Calculated properties

- NbW4 [Fmmm, #69]: MACE-MPA-0 (machine-learned potential) ΔEf 0.0 eV per atom
- Hf3Zr3CN5 [P2/m], neutral Hf-on-Zr antisite (next to 6 N), 24-atom cell: PBEsol average outward breathing displacement of the defect's nearest neighbours -0.035 Å, maximum host-atom displacement Δr_max 0.035 Å
- NaGaTe2 [I4/mcm]: PET-MAD-S 1.6 (machine-learned potential) compression modulus 25 GPa
- Ge2Si3 [Cm, #8], neutral Si antisite on the Ge site (next to 4 Ge), 30-atom supercell, Si-rich conditions: r2SCAN+rVV10 (remark: doubtful: it includes the strain energy of another functional's geometry) defect formation enthalpy ΔHf 0.1 eV
- HfTi3N2 [Pmn21, #31]: PBEsol ΔEf -1.4 eV per atom
- TiSiC2 (11-20) [P3m1, #156], 9.7 Å thick: MS2 valence band maximum below the vacuum level 4.3 eV
- ZnGe2O5 [Cmcm, #63]: PBE crystallographic density Dx 5.404 g/cm³, mean nearest-neighbour distance 1.885 Å, length of lattice vector a 3.627 Å, b lattice parameter 9.868 Å, lattice constant c 9.981 Å, mean bond length at the Zn site for 6-fold coordination 2.126 Å
- MgMn2O4 [I41/a, #88], substitutional N impurity at the O site, doped with 12.5% nitrogen: vdW-DF (remark: not the ground state; doubtful: the cell's symmetry or starting geometry may have kept it from a lower structure) max. atomic spin moment ms 3.580 μ_B
- NaLaCd4P4 (100) [P2/m, #10], 14.0 Å thick: LDA electron affinity χ 3.7 eV
- NaAlSi, film with its surfaces parallel to the (100) planes, film thickness ~8 Å: LDA valence band maximum below the vacuum level 3.5 eV
- WC-type NbN [P-6m2], (11-20) surface, 7.3 Å film: PBE (remark: doubtful: it includes the strain energy of another functional's geometry) surface energy per unit area 3.0 J/m^2
- Sn4S3Se5 [Pm, #6], substitutional Bi impurity at the S site (site 1 of 3), 1 of 6 replaced: r2SCAN+D3(BJ) length of lattice vector a 6.002 Å, b lattice parameter 3.836 Å, lattice constant c 13.23 Å, mean distance between the dopant and its 3 nearest neighbours 3.000 Å, volume change per atom 0.856 %